Computed values

r²SCAN with semicore states gives an O atom (bonded to 2 In, 1 Ga and 1 Zn at 1.91 to 2.30 Å) in amorphous InGaZnO4 (cooled at 270 K/ps) (defect-free, quenched sample 1) (remark: such values missed their lab check; a learned potential made the glass) a ¹⁷O quadrupole coupling C_Q (eQV_zz/h) of -2.55 MHz. r2SCAN predicts that the 3C polytype of SiC (F-43m) in which arsenic substitutes for 1.56% of the silicon atoms (7.6×10²⁰ dopants per cm³) (periodic charge-neutral doping, pristine r2SCAN lattice constants, SOC not included) (remark: the same calculation in HSE06 missed its lab check) has an electron effective mass from the plasma frequency (undoped host, rigid bands, same n) of 0.343 m_e and an unscreened free-carrier plasma energy from rigid filling of the undoped host's conduction bands to the same electron concentration of 1.74 eV. HSE06 on r²SCAN geometries gives a Zn atom (bonded to 4 O at 1.90 to 2.47 Å) in amorphous InGaZnO_x (In/Ga/Zn molar ratio 5/1/3) (non-defective cell, melt-quench realization 2) (remark: such values missed their lab check; a learned potential made the glass) a ⁶⁷Zn quadrupole coupling constant (C_Q) of 41.6 MHz. r²SCAN+rVV10 gives TiCl4 adsorbed on the clean p(2×2) Si0.5Ge0.5(100) surface with buckled dimers (not dissociated, surface concentration 0.82E14 cm-2) (remark: partly dissociated, with a bond stretched by over 18%; one random arrangement of the alloy; at best metastable, as a reacted form is lower in r2SCAN+rVV10) a shortest Ti_ads–Ge_surf bond distance of 2.63 Å, a shortest Cl_ads–Ge_surf bond distance of 2.34 Å, a shortest Cl_ads–Si_surf bond distance of 2.18 Å and a largest change in titanium-chlorine bond length on adsorption of 0.404 Å. transition-state theory on HSE06-D3(BJ)//r²SCAN+rVV10 predicts that the etch step (*Ge)3GeH + H2(g) → (*Ge)2GeH2 + *GeH (H2 breaking the Ge-Ge back bond) on H-terminated Ge(111) (one H per surface Ge atom) (supercell cross-section 1.25 nm²) (remark: r2SCAN+rVV10 missed its lab check on barriers) has a base-10 logarithm of the reaction rate in s⁻¹ per unoccupied site, starting from the gaseous reactant at 1 Torr and 25 °C of -41.7, a base-10 logarithm of the reaction rate in s⁻¹ per unoccupied site, starting from the gaseous reactant at 1 Torr and 250 °C of -21.8 and a base-10 logarithm of the reaction rate in s⁻¹ per unoccupied site, starting from the gaseous reactant at 1 Torr and 600 °C of -11.2. PBEsol on rescaled r²SCAN geometries gives a freestanding 1.93-nm-thick (001)-oriented thin film of Al3Ti (I4/mmm, #139) (D022 structure, 9 atomic layers, both faces Al-terminated, 300 K, current along [110]) (remark: not checked against measurements) a G_ball/W of 7.88 G₀/nm, a Sharvin conductance per unit area of 0.318 ×10¹⁵ S/m², a ballistic G/A as a fraction of the bulk value of 0.648 and a σ/σ_bulk (same constant τ) of 0.491. r2SCAN gives Ni migration by the interstitial mechanism in MoSi2 (I4/mmm) (remark: not checked against measurements) an in-plane migration barrier, (001) plane of 3.72 eV and an Em (3D), upper bound of 4.03 eV. r²SCAN+rVV10 gives SiHMe3 adsorbed on fluorinated monoclinic ZrO2(-111), with 18.0 F per nm² (coverage 0.75 per nm², intact) (remark: the surface is metastable, as it has a lower form; a bond of the surface opens) a net charge of the adsorbed species by Bader partitioning of 0.13 e and a vacuum energy level shift on adsorption of -0.57 eV.